DFT results

crystal	space group	case	functional	net magnetic moment [μB per atom]
H4FeNBr3	P63	-	PBEsol+SOC	0.4
intermetallic Hf2FeIn	P4/mmm	-	WC	0.2
Co6SiSb	P4/mmm	-2.25% uniaxial strain along [001]	r2SCAN meta-GGA	0.7
Y2Co5P2 (yttrium cobalt phosphide)	P4/mmm	-	DFT-LDA	0.0
intermetallic TaMoCo3Al3	Pmm2	-	DFT-LDA	0.2
Sr2UCu2S5 (strontium uranium copper sulfide)	C2/m	+1.5% shear strain between [001] and [010]	GGA-PBEsol	0.2
CeAuGe (cerium gold germanide)	P63mc	-1.6% biaxial strain in the (11-20) plane	GGA-PBEsol	0.3
intermetallic U2Ni3Al	P63/mmc	-	OFR2	0.4